CsMnCl3 (space group R-3m) / r²SCAN+U+rVV10 / electron density of states mass 5.6 m_e / effective density of conduction states at 300 K 3.3e+20 per cm³ / distance to the next conduction band of its spin 0.02 eV / hole mass 8.5 m_e / hole density of states mass 12 m_e / effective density of valence states at 300 K 1e+21 per cm³
Mg2SiTe4 (space group Pnma) / r²SCAN+rVV10 / nearest neighbours (Si–Te) 2.49 Å / nearest neighbours (Mg–Te) 2.89 Å
monoclinic Nb3MoTe8 (space group Pm) / r²SCAN+rVV10 / electrons per atom (filled shells, Te 5p) 4.1 / band centre from the Fermi level (filled shells, Te 5p) -2.86 eV
cubic WFe2Be (space group Fm-3m) / r²SCAN / states at the Fermi level 0.34 per eV per atom
Cs2NpSnS4 (space group P2/m) / r²SCAN+rVV10 / energy above hull 48 meV/atom / cohesive energy 4.21 eV/atom / density 5.20 g/cm³ / formation energy with spin-orbit coupling -1.419 eV/atom
La2SnI8 (space group C2/m) / r²SCAN+rVV10 / mean Bader charge (La) 1.87 e / mean Bader charge (Sn) 0.97 e / mean Bader charge (I) -0.59 e
cubic LaMgAuZn (space group F-43m) / r²SCAN / interband ε2 (0.5 eV) 54 / interband ε2 (0.75 eV) 36 / interband ε2 (1 eV) 33 / interband ε2 (1.25 eV) 43 / interband ε2 (1.5 eV) 41 / interband ε2 (2 eV) 12
rhombohedral Sc3Ni2Al7 (space group R-3m) / r²SCAN / states at the Fermi level per eV per atom of its element (Sc 3d) 0.95 / states at the Fermi level per eV per atom of its element (Ni 3d) 0.35 / states at the Fermi level per eV per atom of its element (Al 3p) 0.23